compound; case; functional; remark; result
the aqueous cleavage of the B-O bond of B(OH)2-OSi(OH)3 (a cluster model of borosilicate glass) by acid hydrolysis with H3O⁺; 1 further explicit water, etchant at 1 mol/L, associative path; LC-ωPBE-D3(BJ)/SMD//B3LYP-D4; "this method missed its lab check; the change with temperature is unreliable; with so few waters the separated reactants lie too high, so the etchant seems too reactive"; "log10 of the Eyring rate per bond in s⁻¹ (80 °C, 1 mol/L of etchant) 0.5; log10 of the Eyring rate per bond in s⁻¹ (160 °C, 1 mol/L of etchant) 1.3"
cleavage of the Zn–O bond in the Zn(OH)(H2O)2–OSn(OH)3 cluster (a model of In, Ga, Zn or Sn oxide, e.g. IGZO or ITO) by aqueous OH⁻; 1 M etchant, +3 explicit H2O, hydrolytic cleavage; ωB97M-V/C-PCM//B3LYP-D4; "this method missed its lab check; the change with temperature is unreliable; the metal has fewer neighbors than in many solids, so may react far more easily than its film; the metal may hold too few waters; ωB97M-V's barriers on metals are below measured ones; forms with a further bridge, which can be much lower, were left out"; log10 of the Eyring rate per bond in s⁻¹ (80 °C, 1 mol/L of etchant) 4.3
aqueous etch step in which H2O, aided by the F⁻ ion, breaks the Si-O bond of the SiO2 model cluster SiF3-OSi(OH)3; 3 additional explicit water molecules, 1 M etchant, associative mechanism; LC-ωPBE-D3(BJ)/SMD//B3LYP-D4; "this method missed its lab check; the change with temperature is unreliable"; log10 of the Eyring rate per bond in s⁻¹ (80 °C, 1 mol/L of etchant) 2.0
Si–O bond-breaking reaction between HF and SiH3-OH with participation of H3O⁺ under aqueous conditions; with 3 extra water molecules treated explicitly, 1 mol L⁻¹ preassembled etchant, via an associative pathway; PBE0-D3(BJ)/SMD//B3LYP-D4; "this method missed its lab check; the change with temperature is unreliable"; log10 of the Eyring rate per bond in s⁻¹ (80 °C, 1 mol/L of preassociated etchant) 4.8